First-principles data

We ran r2SCAN on Nb-doped Σ13 (510)[001] symmetric tilt grain boundary in bcc Mo (on a Mo site at a distance of 3.0 Å from the grain boundary plane, 1 solute atom per 0.76 nm² of boundary) (remark: this method missed its lab check) and found that its solute segregation energy, referenced to a substitutional site in bulk Mo (negative values favour segregation) is 0.15 eV.